Simulation summary

compound	space group	method	largest minus smallest principal plasma frequency [eV]
RhAu3Cd4	#123	derived from a sum over the Fermi surface (r2SCAN on LDA's structure, without spin-orbit coupling)	2.09